DFT results

| crystal | symmetry | system | method | remark | result |
|---|---|---|---|---|---|
| HfZr3CN3 | P4mm | (110) surface, 6.9 Å film | DFT-PBEsol | - | N(E) within ~0.2 eV of E_F 0.221 states/eV per atom |
| Y2PdCuAl4 | Amm2 | (010) facet, 4.2 Å film | DFT (r2SCAN) | - | N(E) within ~0.2 eV of E_F 0.637 states/eV per atom |
| IrZn8 | I4/mmm | (100) surface, 8.1 Å film | HISS | - | N(E) within ~0.2 eV of E_F 0.254 states/eV per atom |
| ZrVTe4 | P2/m | 2D form, 1 layer | HSE06+D3(BJ) | doubtful | N(E) within ~0.2 eV of E_F 0.231 states/eV per atom; spin polarization near the Fermi level 28.24 % |
| In3BiTe4 | I4/mmm | (100) facet, 12.5 Å film | DFT (LDA) | doubtful | N(E) within ~0.2 eV of E_F 0.474 states/eV per atom |
| Mg2Y3Au3In | Amm2 | - | DFT-PBEsol | - | N(E) within ~0.2 eV of E_F 0.681 states/eV per atom; G_VRH 33.84 GPa; E_VRH 89.49 GPa; isotropic Poisson ratio (VRH) 0.322; longitudinal wave velocity of the polycrystalline aggregate 3.886 km/s; isotropic aggregate V_S 1.990 km/s |
| MoAlSb | I4mm | (100) facet, 8.6 Å film | DFT-PBEsol | - | N(E) within ~0.2 eV of E_F 0.807 states/eV per atom |
| tetragonal cesium superoxide | I4/mmm | - | DFT-PBEsol | - | N(E) within ~0.2 eV of E_F 2.181 states/eV per atom; avg. Fermi velocity v_F 1.022 10⁵ m/s |
| La2Ir2Ni | Immm | (100) facet, 6.4 Å film | r²SCAN+rVV10 | - | N(E) within ~0.2 eV of E_F 0.990 states/eV per atom |
| Ti3VC2Sb2 | P3m1 | (11-20) facet, 8.0 Å film | DFT-PBEsol | - | N(E) within ~0.2 eV of E_F 0.567 states/eV per atom |
| Sc4TiSb5 | - | (001) film, about 14 Å thick ({100} on the underlying cubic axes), with La for the outermost Sc | v2-sregTM | - | N(E) within ~0.2 eV of E_F 0.433 states/eV per atom |
| V3Al | Cmmm | (010) facet, 8.5 Å film | rMS-RPBEl | - | N(E) within ~0.2 eV of E_F 0.968 states/eV per atom |